Computed values

Compound  Symmetry  Case  Functional  Remark  Frequency of the lowest Γ-point optical mode (negative values denote imaginary frequencies) [1/cm]
ScPtCo2  P4/mmm  -  PBEsol  doubtful: it relaxed to a cell whose proportions differ from the given one's by over 8%  124.3
ordered PbS$_{0.2}$Se$_{0.8}$  I4/m  -  PET-OMat-S (machine-learned potential)  -  -34.26
Mg$_3$BN$_3$  P4/mmm  (100) in-plane biaxial strain of -0.75%  PBEsol  -  143.7
B$_5$N$_3$PAs  Imm2  -  PET-MAD-S 1.6 (machine-learned potential)  -  184.0